DFT results

Task: estimate the r2SCAN+rVV10 result for the reaction Si-O + HBr → Si-Br + H-O of one molecule with one Si-O bond in SiOCN glass (H atomic fraction 11%, model stoichiometry Si$_{40}$O$_{40}$N$_{18}$C$_{10}$H$_{14}$) (a single typical 1.64 Å bond between the attacked Si (bound to 2 O, 2 C) and the leaving O (bound to 2 Si, bond angle 120°)) (remark: the glass is a bond-switching model; a higher saddle may lie on the way).
Answer: computed E$_{g}$ (Γ point, TS) 4.20 eV